DFT results

MACE-MPA-0+D3(BJ) (machine-learned potential) gives IrSbTe in P2₁3 (+2% (111) biaxial strain) a strain energy per atom of 13.12 meV/atom and an average in-plane stress (tensile positive) of 4.600 GPa. r2SCAN gives Ca3Mg2Au2P4 in P-3m1 (+1.2% shear strain between [0001] and [1-100]) a strain energy per atom of 0.353 meV/atom and a τ of 0.443 GPa. PET-OMAD-S (machine-learned potential) gives CuNiRu in Imm2 (uniaxial strain ε = +1.6% along [010]) a strain energy per atom of 1.230 meV/atom and a σ (uniaxial, tension positive) of 2.110 GPa. SevenNet-0+D3(BJ) (machine-learned potential) predicts that ordered Sc₂Se₁.₅Te₁.₅ in R-3m (under biaxial strain of +1.5% in the (0001) plane, other dimensions fixed) has a strain energy per atom of 2.979 meV/atom and an average in-plane stress (tensile positive) of 1.224 GPa. r2SCAN predicts that AlZnLa in P6₃mc (shear strain of +2.25% between the [11-20] and [1-100] directions) has a strain energy per atom of 1.663 meV/atom and a τ of 0.973 GPa. PBEsol gives AlGa₃In₄As₈ in P-4m2 (uniaxial strain ε = -1.5% along [110]) a strain energy per atom of 1.074 meV/atom and a σ (uniaxial, tension positive) of -0.850 GPa. r2SCAN gives ordered SnS₀.₂₅Se₀.₇₅ in C2/m (uniaxial strain ε = -1.6% along [001]) a strain energy per atom of 1.361 meV/atom and a σ (uniaxial, tension positive) of -0.969 GPa. r2SCAN+D3(BJ) gives CCl3F3Ge in C2/m (+1% uniaxial strain along [100]) a strain energy per atom of 0.095 meV/atom and a σ (uniaxial, tension positive) of 0.115 GPa.